First-principles data

| crystal | symmetry | system | method | remark | result |
|---|---|---|---|---|---|
| clean Si(001)-(2×1) surface | - | reaction C (adatom) + Si (top layer) → C (top layer) + Si (adatom) (an adatom's exchange into the top layer), in-plane supercell area 2.36 nm² | HSE06-D3(BJ)//r²SCAN+rVV10 | not checked against measurements | energy change of the reaction -0.58 eV |
| TaN(001)/a-HfO2/TaN(001) (+4.8 O/nm²) | - | Ta atom (bonded to 2 O at 1.91 to 2.06 Å and 4 N at 2.07 to 2.36 Å; 0.7 Å outside the electrode's outer plane) in a stack | r²SCAN ΔSCF | atoms' shifts narrowly missed their lab check; one small model of the interface; the stack has a lower, rebuilt form | Ta 4f binding energy relative to gas-phase TaF5 (solid referenced to the Fermi level, gas to the vacuum level) -10.49 eV; Ta 4f CLS vs. mean BE inside the electrode 1.36 eV |
| a-SiN:H with 20 at.% H (Si44N62H26 model) | - | reaction Si-N + H2S → Si-SH + H-N of one molecule with one Si-N bond, at one 1.79 Å bond picked for a low transition state, with the attacked Si bonded to 1 H and 3 N, and the leaving N to 1 H and 2 Si at angles of 119° and 126° to the bond | transition-state theory on r²SCAN+rVV10 | not checked against measurements; the glass is a bond-switching model; may be several orders of magnitude too high; no tunnelling or back reaction | log10(k/s⁻¹) at 25 °C, with the molecule already next to the bond 6.4 |
| anatase TiO2 | I41/amd | F incorporated on the O sublattice paired with an interstitial H atom (F_O–H_i), charge +2, C1 but nearly Cs symmetry, local vibrational mode: the 2nd highest of 2, a bend or wag of H across its bond to O | RPBE at r²SCAN's lattice | the defect's name may not fit its relaxed structure | harmonic frequency 917 1/cm |
| Pt2Si | I4/mmm | (100) surface, 15.8 Å slab, relaxed in the 1×1 cell, cut between atomic planes 1.97 Å apart, with Pt and Si outermost on both sides, for the Pt atom 0.12 Å below the outermost atom | r2SCAN | - | outward relaxation relative to the bulk-terminated position -0.05 angstrom; magnitude of the lateral shift from the unrelaxed bulk position 0.12 angstrom; Bader charge -0.80 e; minimum Pt-Si distance 2.404 angstrom |
| hexagonal ZnO | P63mc | B4 structure, fully relaxed (pure) shear in the (11-22)[11-2-3] system | r2SCAN | - | length of the most stretched Zn–O bond at 0% shear strain 1.982 angstrom; length of the most stretched Zn–O bond at 1.4% shear strain 1.981 angstrom; length of the most stretched Zn–O bond at 3.5% shear strain 1.982 angstrom; length of the most stretched Zn–O bond at 7% shear strain 1.985 angstrom; length of the most stretched Zn–O bond at 10.5% shear strain 1.989 angstrom; length of the most stretched Zn–O bond at 14% shear strain 1.995 angstrom |
| cubic Au | Fm-3m | (110)[001] shear loading, all other σ_ij = 0 | r2SCAN | past the first instability in r2SCAN | bond length d of the most stretched Au–Au pair at a shear strain of 10.5% 3.061 angstrom; bond length d of the most stretched Au–Au pair at a shear strain of 12.2% 3.091 angstrom; bond length d of the most stretched Au–Au pair at a shear strain of 14% 3.123 angstrom; bond length d of the most stretched Au–Au pair at a shear strain of 15.8% 3.157 angstrom; bond length d of the most stretched Au–Au pair at a shear strain of 17.5% 3.192 angstrom |
| lone N ad-atom on Ti(0001) | - | - | r²SCAN+rVV10 | this method missed its lab check on barriers | adatom migration barrier for hopping in the most favourable direction 0.457 eV |
| t-ZrO2 | - | Pd incorporated on the Zr sublattice (Pd_Zr) | HSE06 | less sure for a partly filled d or f shell; the host's gap may be too narrow | (3−/4−) defect level above the top of the valence band 4.38 eV; (3−/4−) defect level below the bottom of the conduction band 1.35 eV |
| P21/c Hf0.5Zr0.5O2 with 6.25% of the cations replaced by Ti | - | -3% biaxial strain relative to the polar phase's (001) plane, lowest-energy orientation for this phase, one Hf15Zr15Ti2O64 SQS cell | r²SCAN+rVV10 | - | ⟨Z*⟩ of Ti 5.20 e; ⟨Z*⟩ of Hf 5.23 e; ⟨Z*⟩ of Zr 5.30 e; ⟨Z*⟩ of O -2.63 e |
| the gas-phase reaction YCp2Et → YCp2 + Et | - | - | a collision-limit estimate on r²SCAN-D4//PBE0-D3(BJ) | not checked against measurements | log10 of an upper bound on the high-pressure rate constant in s⁻¹ at 200 °C -8.9; log10 of an upper bound on the high-pressure rate constant in s⁻¹ at 300 °C -4.0; log10 of an upper bound on the high-pressure rate constant in s⁻¹ at 400 °C -0.5 |
| polar orthorhombic (Pca21) HfO2 with La on 6.25% of the cation sites and Ta on 6.25% of the cation sites | - | (001) film at 0% biaxial strain, one quasi-random Hf28La2Ta2O64 cell, single domain, axis 1 the long one and 3 along the polarization as counted from fluorite | LDA | not checked against measurements | elastic constant C44 91 GPa; elastic constant C55 92 GPa; elastic constant C66 132 GPa |
| orthorhombic HfSi2 | Cmcm | interstitial N atom (N_i) | r2SCAN | - | Ω_rel (supercell size: 216 sites) 11.3 Å³; nearest defect atom–Si distance 1.75 angstrom; Bader charge on the N point-defect atom -2.25 e |
| Sc-doped tetragonal (P42/nmc) ZrO2 with Sc on 6.25% of cation sites and compensating vacancies on 1.56% of O sites | - | 0% biaxial strain relative to the polar phase's (111) plane, lowest-energy orientation for this phase, one Zr30Sc2O63 SQS cell | LDA | not checked against measurements | mean optical dielectric constant 5.54 |
| methylated a-SiO2 slab modeling SiOCH, bearing 2.8 Si-CH3 groups and 1.4 OH groups per nm² | - | reaction C4H11O3Si* + H* → C4H10 + H2O3Si* at a full inhibitor layer of butyltrihydroxysilane (bound by Si(nBu)(OH)3 → SiC4H11O3* + H*; 2.8 per nm²), in-plane cell area 1.45 nm² | transition-state theory on rev-vdW-DF2//r²SCAN+rVV10 | r2SCAN+rVV10 missed its lab check on layers' densities and losses; one patch of a glass that a learned potential made; the slab may have a lower form | Arrhenius activation energy in the forward direction at 250 °C 2.42 eV; log10 k_fwd (k_fwd in s⁻¹) at 250 °C -10.5; decadic logarithm of the reverse reaction rate constant, k in s⁻¹, at 250 °C -19.2 |
| NaCl-type Al0.67Sc0.33N with Y substituting 12.5% of the cations | - | fully relaxed Al26Sc16Y6N48 supercell, one special quasi-random structure | r²SCAN+rVV10 | - | mean Bader charge on Al atoms 2.50 e; mean Bader charge on Sc atoms 1.89 e; mean Bader charge on Y atoms 1.96 e; mean Bader charge on N atoms -2.23 e |
| Si(001)(2×1)-Cl | - | band of the antisymmetric Si-Cl stretch of Cl bonded to Si (2 modes per cell) at the reacting site after the step SiCl2(g) + Cl* → SiCl3* (at a surface Si atom), 2.4 nm² per periodic cell | r²SCAN+rVV10 | the product may have lower forms | d_avg of the bonds involved in the stretching mode 2.032 angstrom; Cartesian interatomic force constant along the bond 15.6 eV/Å² |
| amorphous mixed oxide of indium, gallium and zinc in the atomic proportions 1:1:4 | - | Zn atom (bonded to 5 O at 2.06 to 2.18 Å), pristine, quenched model 2 | LAK on r²SCAN geometries | such values missed their lab check; a learned potential made the glass | nuclear quadrupole coupling constant C_Q of ⁶⁷Zn -6.6 MHz |
| gallium zinc oxide (amorphous, 1 Ga per 1 Zn) | - | Zn atom (neighbours O at 1.96, 2.04 and 2.35 Å; H at 1.60 Å; nearest metal Ga at 2.64 Å; 1.6 Å from the defect) at an O vacancy holding one H (charge -1; as H on metal; the missing O was bonded to 1 Ga and 3 Zn; nearest metals Ga at 1.5 Å, Zn at 1.7 Å, Zn at 1.8 Å, Zn at 2.0 Å and Ga at 3.3 Å) | LAK on r²SCAN geometries | such values missed their lab check; a learned potential made the glass; metals trap two of the electrons, and in HSE06 such forms are almost never as stable as charge +1 | nuclear quadrupole coupling constant C_Q of ⁶⁷Zn -27.9 MHz; asymmetry parameter of the nuclear quadrupole interaction 0.71 |
| pair of neutral Mg and W atoms in vacuum | - | lowest potential curve found, separated-atom asymptote set to zero | scalar-relativistic MP2 | not checked against measurements | interaction potential at an internuclear distance of 0.25 Å 8432.1 eV; interaction potential at an internuclear distance of 0.3 Å 5350.7 eV; interaction potential at an internuclear distance of 0.35 Å 3563.2 eV; interaction potential at an internuclear distance of 0.4 Å 2474.6 eV; interaction potential at an internuclear distance of 0.45 Å 1768.7 eV; interaction potential at an internuclear distance of 0.5 Å 1283.6 eV |
| the reaction 9 Cu(P(CH3)3)Cp(g) + 13 [Al(CH3)2Cl]2(g) → Cu9Al4(s) + 9 AlCp(g) + 13 Al(CH3)Cl2(g) + 9 P(CH3)3(g) + 39 CH3(g) | - | - | RPBE//rev-vdW-DF2 | this method missed its lab check, putting depositions too far uphill | electronic reaction energy ΔE_r 80.14 eV; reaction free energy at 200 °C with each gas at 1 bar 42.01 eV; reaction free energy at 300 °C with each gas at 1 bar 35.13 eV; reaction free energy at 400 °C with each gas at 1 bar 28.35 eV |
| the gas-phase dissociative electron attachment e⁻ + HfCl3(OH) → HfCl2(OH) + Cl⁻ | - | - | PBE0-D3(BJ)//ωB97X-D3(BJ) | not checked against measurements | thermodynamic energy threshold E_thr at 0 K 1.70 eV |
| near-interfacial V_O defect with one H atom added, a-SiO2 on a-InGaZnO4, model #2 | - | a-InGaZnO4 side of interface 1, d = 3.2 Å | r2SCAN | one site in one model; the passivant doesn't stay bonded at the defect; includes a wider rearrangement of the stack; an unsure charge correction; not checked against measurements | binding energy of H relative to a free H atom (positive if bound), Fermi level at the CBM of amorphous InGaZnO4 4.28 eV |
| amorphous mixed oxide of indium, gallium and zinc in the atomic proportions 2:2:1 | - | O atom (of a hydroxyl; neighbours Zn at 2.00 Å (which has 4 O), In at 2.18 Å (6 O); H at 0.976 Å; 0.98 Å from the defect) at interstitial H (charge +1; as a hydroxyl; nearest metals Zn at 2.4 Å, Zn at 2.4 Å, In at 2.7 Å, In at 3.4 Å and Ga at 3.5 Å), convolved with a 1 eV broadening function, energies calibrated on the observed peak of ZnO | r²SCAN with half a core hole | such values missed their lab check; a learned potential made the glass | O K-edge onset energy (σ = 0.25 Mb) 533.34 eV; normalized first moment of the O K-edge XAS spectrum over 528–548 eV 539.66 eV; location of the 1st of 2 maxima in the O K-edge absorption cross-section 538.9 eV; energy of the 2nd of 2 peaks in the O K-edge XANES 545.4 eV |
| one W atom filling a single Sc vacancy 0.2 Å beneath the Al/Sc-terminated (111) facet of Al3Sc | - | - | BEEF-vdW on rescaled rev-vdW-DF2 geometries | the same calculation in rev-vdW-DF2 missed its lab check on pure metals | energy to replace one scandium atom with tungsten using the elemental solids as reservoirs 1.18 eV; energy of segregation from the corresponding site 4.9 Å deep to this site (negative if favorable) -0.73 eV |
| rutile TiO2 with 1 Ge for Ti in 8 formula units | - | (001) film at 0% biaxial strain, space group C2/m | r²SCAN+rVV10 | not checked against measurements | CN_eff(Ge) 6; largest deviation of Ge from its ideal lattice site 0.00 angstrom; largest deviation of O from its ideal lattice site 0.06 angstrom |
| tetragonal (P42/nmc) HfO2 with Y on 3.12% of the cation sites, Gd on 3.12% of the cation sites and compensating vacancies on 1.56% of the O sites | - | stress-free, one quasi-random Hf30YGdO63 cell | r²SCAN+rVV10 | - | CN_eff(O) 3.4; mean O bond length 2.150 angstrom |
| the reaction SiH3SiH2* → SiH3* + SiH2* on Ru(0001) | - | - | optB88-vdW//rev-vdW-DF2 | the same calculation in rev-vdW-DF2 missed its lab check; an adsorbate has partly split | forward activation barrier from the adsorbed reactant 0.28 eV |
| gaseous NbH2⁻ | - | quintet, anion of: niobium dihydride | r²SCAN-D4//ωB97X-D3(BJ) | the triplet is spin-contaminated, so the true gap may differ much | triplet–quintet electronic energy gap, E(triplet) − E(quintet) 0.42 eV |
| H2O impurity (one molecule, intact or as two OH) in amorphous 1:3:6 In-Ga-Zn oxide | - | at a site beside a void where it rests at charge 0 as two hydroxyls, with O bonded to Zn at 1.95 Å, Zn at 1.99 Å, Ga at 2.29 Å, and O bonded to Zn at 1.95 Å, Zn at 2.02 Å, Fermi level at the conduction band minimum, against water vapour | HSE06 (relaxed in HSE06) | a learned potential made the glass; not checked against measurements, and a related check on crystals missed; without dispersion; one site in one model | formation energy of the defect in the 0 charge state -0.54 eV |
| Co_5 on clean distorted-cubic TaN(100) | - | unreacted with the surface | RPBE | the same calculation in r2SCAN+rVV10 missed its lab check; a soft, vacancy-free slab, unlike the real crystal; the flat form isn't level | energy of the heaped or upright form less the flat-lying form -0.23 eV |
| gas-phase reaction AsH2(NCO) → AsH + HNCO | - | - | ωB97M(2)//PBE0-D3(BJ) | not checked against measurements | heat of reaction at 298 K (ΔH, negative if exothermic) 142.1 kJ mol⁻¹ |